Formula, Space group, Case, Functional, Remark, γ_surf [J/m²], expt.
(110)-oriented TiCoCuAl surface, "P4mm, no. 99", 9.9 Å thin film, r2SCAN+rVV10, doubtful: it includes the strain energy of another functional's geometry, 2.06, -
(110)-oriented rocksalt zirconium(III) nitride surface, "Fm-3m, no. 225", 8.1 Å thin film, DFT (PBE), -, 2.61, -
(001)-oriented CoPdSi2 surface, "P21, no. 4", 4.6 Å thin film, PET-OMat-S (machine-learned potential), -, 0.88, -
L10 TiGa, P4/mmm, "(110) surface, 9.8 Å film", revPBE, doubtful: it includes the strain energy of another functional's geometry, 1.28, -
(110)-oriented LiAg2Cd surface, "Fm-3m, no. 225", 11.7 Å thin film, DFT (PBE), -, 0.66, -
(010)-oriented In3P2As surface, "Imm2, no. 44", 18.9 Å thin film, PW91, doubtful: it includes the strain energy of another functional's geometry, 0.63, -
(11-20)-oriented hexagonal cadmium(II) telluride surface, -, 7.0 Å thin film, PBE+D3(BJ), doubtful: it includes the strain energy of another functional's geometry, 0.41, -
(001)-oriented Sc2InN3 surface, "Immm, no. 71", 14.4 Å thin film, DFT (PBEsol), -, 2.76, -
Nb (columbium), -, "(001)-oriented surface, 11.6 Å thin film", revPBE, doubtful: it includes the strain energy of another functional's geometry, 2.26, "Nb (Im-3m): mean surface energy = 2.1 J/m² (high temperature, near melting point)"
(001)-oriented MoCr2Si6 surface, "C222, no. 21", 6.4 Å thin film, PET-OMat-S (machine-learned potential), -, 1.75, -
(11-20)-oriented TiNbN2 surface, "P3m1, no. 156", 6.4 Å thin film, SevenNet-l3i5 (machine-learned potential), -, 1.18, -
(010)-oriented In2AlPAs2 surface, "Cm, no. 8", 8.4 Å thin film, rSCAN, doubtful: it includes the strain energy of another functional's geometry, 0.68, -
(100)-oriented marcasite-type iron diselenide surface, "Pnnm, no. 58", 21.2 Å thin film, WC, doubtful: it includes the strain energy of another functional's geometry, 1.77, -
(100)-oriented InGaAl2N4 surface, "I-4, no. 82", 9.0 Å thin film, PET-OMAD-S (machine-learned potential), -, 2.49, -
(010)-oriented ZrNb2 surface, "Fmmm, no. 69", 14.8 Å thin film, revPBE, doubtful: it includes the strain energy of another functional's geometry, 1.74, -
Li3Sb (trilithium antimonide), "Fm-3m, no. 225", "(110)-oriented surface, 18.5 Å thin film", PET-OMat-S (machine-learned potential), -, 0.54, -